First-principles data

Task: estimate the PBEsol, with HSE06's band energies result for GaSe (P-6m2).
Answer: acoustic phonons' share of the holes' resistance, to the nearest 5% 10 %, momentum relaxation time of holes 28 fs, hole mobility along c, where the crystal is tetragonal, trigonal or hexagonal 300 cm²/(V s), hole mobility from full matrix elements, along the best axis 300 cm²/(V s), size of the Seebeck coefficient with 10¹⁸ holes per cm³, by that model 380 μV/K and holes' density-of-states mass on HSE06's bands 0.54 mₑ